Simulation summary

* AsH3 on bare C54-phase TiSi2(001), adsorbed as the whole molecule, 0.64 per square nanometre: optB88-vdW (remark: the thin slab distorts; the surface is metastable, as it has a lower form; at best metastable, as a reacted form is lower in r2SCAN+rVV10) minimum As-Ti distance between adsorbate As and surface Ti 2.70 Å